Computed values

Task: estimate the r²SCAN result for orthorhombic LaSc2Se4 (Cmcm, orthorhombic).
Answer: formation energy per atom -2.09 eV/atom

Task: estimate the mBJ result for In2GeSe (I-42d).
Answer: calculated difference between the lowest direct gap and the fundamental band gap in mBJ 0.00 eV

Q: What does r2SCAN+U give for monoclinic Ti2VO4 (C2/m, monoclinic)?
A: The net spin moment is 0.00 μB per atom.

Q: What does r²SCAN give for hexagonal Fe3Ir (P6_3/mmc, hexagonal)?
A: The bulk modulus is 186 GPa.

Q: What does r²SCAN give for a (0001) slab of hexagonal ScRuSi (P-62m, hexagonal) (slab: large)?
A: The E_ads(H) from r2SCAN is -1.00 eV.

Task: estimate the r²SCAN result for CdZnSi2P4 (I-4).
Answer: mean atomic volume 20.1 Å^3/atom

Q: What does r²SCAN give for a neutral Ta vacancy in Ta3N5 (Cmcm)?
A: The vacancy-induced change in total magnetic moment is 1 Bohr magnetons.

Task: estimate the HSE result for monoclinic Sr2ErBiO6 (P2_1/c, monoclinic).
Answer: mean atomic volume 14.6 Å^3/atom